Calculated properties

| compound | space group | case | method | remark | total magnetic moment per cell [μ_B] | max. atomic spin moment ms [μ_B] |
|---|---|---|---|---|---|---|
| AlMn3B4 | #47 | neutral Al_{B} defect (3-fold site), 32 atoms/cell | DFT-r2SCAN | doubtful: the cell may not be fully relaxed | 15.57 | 2.031 |
| Cd6STe5 | #21 | neutral Va_{Cd} defect (next to 4 Te), 24 atoms/cell | vdW-DF2 | doubtful | 0.002 | 0.000 |
| FeNaCs2Cl6 | #139 | Se_{Cl} defect, substituted fraction x = 1/18 | r2SCAN+rVV10 | - | 14 | 4.063 |
| GaAl3As4 | I-42m | Cd substituting for Al (site 1 of 2), 1 in 12 | DFT-r2SCAN | doubtful | 0.266 | 0.029 |